At the r2SCAN level, MgLu2N (P63/mmc, #194) shows an E_form of -0.9 eV per atom.
According to HSE06, BeCd3SeTe3 (R3m, #160) has a m_e* of 0.15 mₑ.
According to EV93, Cd2SbAsS4Br2 (Cm, #8) has a m_e* of 0.61 mₑ.
At the HSE06 level, K3MgCuBiO6 (C2) shows a computed band gap of 2.9 eV.
According to r2SCAN, Y2BiSbS6 (Pm) has a cell volume per atom of 24 A^3/atom.
At the HSE06 level, ordered Zn0.5Hg0.5S (P3m1, #156) (on the lattice of ZnHgSe2) (remark: without LO-TO splitting) shows a highest phonon wavenumber at q = 0 (without LO–TO splitting) of 274 cm^-1.
At the PBEsol level, CaZr2Ir2 (Fmmm, #69) shows an electronic density of states near the Fermi level (within about 0.4 eV) of 0.649 states/eV per atom and an ω_max(Γ) of the simulation cell of 270.9 cm^-1.
At the r2SCAN level, Pb6ZnTe7 (I4/mmm) shows an E_form of -0.4 eV per atom.